| Formula | Symmetry | Theory | Result |
|---|---|---|---|
| Cd2HgSe6Zn3 | #156 | HSE06 | theoretical density 5.814 g/cm³; mean distance to the closest neighbouring atom 2.528 Å; lattice constant a 4.182 Å; unit cell dimension c 20.65 Å; ⟨d_NN⟩ (Se site, 4-fold coordination) 2.571 Å |
| Co2Ni8PdPt | #12 | r2SCAN | theoretical density 10.73 g/cm³; mean distance to the closest neighbouring atom 2.485 Å; lattice constant a 7.174 Å; cell length b 7.176 Å; unit cell dimension c 5.637 Å; lattice angle β of the conventional cell 108.5 ° |
| HgCdSTe | R3m | PBEsol | theoretical density 6.642 g/cm³; mean distance to the closest neighbouring atom 2.598 Å; lattice constant a 4.368 Å; unit cell dimension c 21.45 Å; ⟨d_NN⟩ (Hg site, 4-fold coordination) 2.669 Å |
| BCuLaN | #129 | r2SCAN | theoretical density 6.935 g/cm³; mean distance to the closest neighbouring atom 1.919 Å; lattice constant a 3.725 Å; ⟨d_NN⟩ (Cu site, 4-fold coordination) 2.268 Å |